First-principles data

CH3CH2OH adsorbed on Ru(0001) precovered with 2.5 acac per nm² (1.59 nm² cell, acac: acetylacetonate) was studied in rev-vdW-DF2, where its net charge of the adsorbed species by Bader analysis equals 0.10 e, its change in work function due to adsorption equals -0.34 eV and its top harmonic vibrational frequency of the adsorbed species equals 3120 1/cm.